Simulation summary

| Compound | Symmetry | Functional | Remark | Magnetization M [μB per atom] |
|---|---|---|---|---|
| NaCdBr3 | R-3 | r2SCAN+rVV10 | - | 0.0 |
| Li2MoO4 | I-4 | DFT (r2SCAN) | - | 0.0 |
| SiO2 | P61 | DFT (r2SCAN) | - | 0.0 |
| RbAgFe2O4 | P6322 | r2SCAN+U | - | 0.0 |
| RbYMg2Se4 | R-3m | r2SCAN+rVV10 | - | 0.0 |
| TlCuSe | Cmcm | r2SCAN+rVV10 | - | 0.0 |
| A-Gd2O3 | - | hybrid DFT (HSE06) | - | 0.0 |
| Y3Cu2 | P4/mbm | DFT-PBE | - | 0.0 |
| PtCr2O8 | C2/m | r2SCAN+rVV10 | - | 0.0 |
| CsCH3 | P63mc | DFT (r2SCAN) | - | 0.0 |
| Bi4Si3O12 | I-43d | DFT (r2SCAN) | - | 0.0 |
| VNiP | P-62m | DFT (r2SCAN) | - | 0.5 |
| ZnIn2S4 | Cmcm | DFT-PBE | - | 0.0 |
| Sn2BrF3 | P-3m1 | hybrid DFT (HSE06) | - | 0.0 |
| Fe2(NH3)2S3 | C2 | DFT (r2SCAN) | - | 0.0 |
| BaSr2AlO4F | I4/mcm | DFT (r2SCAN) | - | 0.0 |
| cubic K2SiF6 | - | DFT (r2SCAN) | - | 0.0 |
| CaRhIn | Pnma | DFT-PBE | - | 0.0 |
| Mo3N4S7Cl4 | P1 | r2SCAN+rVV10 | - | 0.0 |
| AgF2 | I4/mcm | DFT (r2SCAN) | - | 0.0 |
| TiCrAs | P-62m | DFT (r2SCAN) | - | 0.7 |
| Cu(NO3)2 | C2/c | DFT-PBEsol | - | 0.0 |
| RbNiO2 | C2/m | r2SCAN+rVV10 | the magnetic order is undecided | 0.0 |
| K2HgBr4 | P21 | r2SCAN+rVV10 | - | 0.0 |